{"compound": "layered hexagonal (held flat) AlN with Mg on 16.7% of the cation sites and Ti on 16.7% of the cation sites", "system": "clamped to the wurtzite phase's (0001) plane at -3% biaxial strain, one quasi-random Al32Mg8Ti8N48 cell", "method": "r2SCAN+rVV10", "remark": "not checked against measurements", "energy above the wurtzite film [meV per formula unit]": 499.2}
{"compound": "oxygen-substituted layered hexagonal Al0.75Sc0.25N, held flat, with O on 6.25% of anion sites and charge-compensating vacancies on 2.08% of cation sites", "system": "lattice-matched in plane to wurtzite (0001), biaxially strained by -3%, one SQS supercell (Al35Sc12N45O3)", "method": "DFT-PBEsol", "remark": "not checked against measurements", "energy above the wurtzite film [meV per formula unit]": 462.5}
{"compound": "planar-constrained hexagonal h-AlN with 16.7% of the cations replaced by Ca and 16.7% by Hf", "system": "lattice-matched in plane to wurtzite (0001), biaxially strained by +3%, one SQS supercell (Al32Ca8Hf8N48)", "method": "HSE06 on r2SCAN+rVV10 geometries", "remark": "not checked against measurements", "energy above the wurtzite film [meV per formula unit]": 154.9}
{"compound": "layered hexagonal (held flat) GaN with Mg on 8.33% of the cation sites and Ti on 8.33% of the cation sites", "system": "clamped to the wurtzite phase's (0001) plane at 0% biaxial strain, one quasi-random Ga40Mg4Ti4N48 cell", "method": "HSE06 on r2SCAN+rVV10 geometries", "remark": "not checked against measurements", "energy above the wurtzite film [meV per formula unit]": 461.1}
{"compound": "planar-constrained hexagonal h-GaN with 8.33% of the cations replaced by Ca and 8.33% by Ti", "system": "lattice-matched in plane to wurtzite (0001), biaxially strained by -2%, one SQS supercell (Ga40Ca4Ti4N48)", "method": "DFT (LDA)", "remark": "not checked against measurements", "energy above the wurtzite film [meV per formula unit]": 561.6}
{"compound": "planar-constrained hexagonal h-AlN with 8.33% of the cations replaced by Zn and 8.33% by Ti", "system": "lattice-matched in plane to wurtzite (0001), biaxially strained by +3%, one SQS supercell (Al40Zn4Ti4N48)", "method": "r2SCAN+rVV10", "remark": "not checked against measurements", "energy above the wurtzite film [meV per formula unit]": 160.6}
{"compound": "layered hexagonal (held flat) AlN with Y on 8.33% of the cation sites", "system": "clamped to the wurtzite phase's (0001) plane at +3% biaxial strain, one quasi-random Al44Y4N48 cell", "method": "DFT (r2SCAN)", "remark": "not checked against measurements", "energy above the wurtzite film [meV per formula unit]": 215.7}
{"compound": "layered hexagonal ZnO doped with 25 cat% Be, held flat", "system": "lattice-matched in plane to wurtzite (0001), biaxially strained by +3%, one SQS supercell (Zn36Be12O48)", "method": "DFT (r2SCAN)", "remark": "not checked against measurements", "energy above the wurtzite film [meV per formula unit]": 152.0}
{"compound": "planar-constrained hexagonal h-GaN with 8.33% of the cations replaced by Mg and 8.33% by Zr", "system": "lattice-matched in plane to wurtzite (0001), biaxially strained by +2%, one SQS supercell (Ga40Mg4Zr4N48)", "method": "HSE06 on r2SCAN+rVV10 geometries", "remark": "not checked against measurements", "energy above the wurtzite film [meV per formula unit]": 345.4}
{"compound": "layered hexagonal (held flat) AlN with Hf on 6.25% of the cation sites and compensating vacancies on 2.08% of the cation sites", "system": "clamped to the wurtzite phase's (0001) plane at +1% biaxial strain, one quasi-random Al44Hf3N48 cell", "method": "HSE06 on r2SCAN+rVV10 geometries", "remark": "not checked against measurements", "energy above the wurtzite film [meV per formula unit]": 285.3}
{"compound": "layered hexagonal Al0.67Sc0.33N doped with 16.7 cat% Y, held flat", "system": "lattice-matched in plane to wurtzite (0001), biaxially strained by -1%, one SQS supercell (Al24Sc16Y8N48)", "method": "DFT-PBEsol", "remark": "not checked against measurements", "energy above the wurtzite film [meV per formula unit]": 177.8}
{"compound": "planar-constrained hexagonal h-AlN with 16.7% of the cations replaced by Zn and 16.7% by Ti", "system": "lattice-matched in plane to wurtzite (0001), biaxially strained by -3%, one SQS supercell (Al32Zn8Ti8N48)", "method": "HSE06 on r2SCAN+rVV10 geometries", "remark": "not checked against measurements", "energy above the wurtzite film [meV per formula unit]": 564.3}
{"compound": "planar-constrained hexagonal h-AlN with 8.33% of the cations replaced by Mg and 8.33% by Hf", "system": "lattice-matched in plane to wurtzite (0001), biaxially strained by -3%, one SQS supercell (Al40Mg4Hf4N48)", "method": "DFT (r2SCAN)", "remark": "not checked against measurements", "energy above the wurtzite film [meV per formula unit]": 561.7}